Computed values

We ran r²SCAN on Sr2ZnSbN (P21/m) and found that its hole effective mass in the Fröhlich model is 0.35 m0 and its electron Fröhlich mass is 0.72 m0.